amorphous germanium-arsenic-antimony-tellurium-selenium (10 at.% Ge, 26 at.% As, 23 at.% Sb, 21.3 at.% Te and 19.7 at.% Se); hybrid DFT (HSE06) (remark: a learned potential made the glass); calculated band gap Eg excluding band-tail states 1.49 eV
amorphous germanium-antimony-selenium (32 at.% Ge, 12 at.% Sb and 56 at.% Se); r2SCAN with HSE06's shift (remark: a learned potential made the glass); index of refraction (n) for 1550 nm light 3.126